First-principles data

Ca₆SeS₅ [P-62m] by WC -> theoretical lowest direct band-gap energy E_dir 2.631 eV
TiIrAl5 [P4/mmm] by PET-OMat-S (machine-learned potential) -> VRH shear modulus G 64.20 GPa, Young's modulus E in the Hill approximation 163.6 GPa, C11 218.3 GPa, C12 56.65 GPa, C13 82.16 GPa, C33 207.2 GPa